r²SCAN+rVV10 run on shorted FeCAP made of (001)-oriented Pca21 Hf0.5Zr0.5O2 and W(110) electrodes, 8 cation planes thick, ordered alloy, bcc W strained to fit the film, abrupt single-domain model, polarization counted from cubic fluorite, with Nb in place of all the outermost cations and 1/2 O added for each outermost cation at its top interface (remark: not checked against measurements) finished: difference between the polarities in the two interfaces' mean electron barrier (polarized up minus down) = -0.28 eV, energy difference between the polarities (polarized up minus down) = -0.63 J/m², voltage on the top electrode that makes both polarities equally stable (to first order) = 0.55 V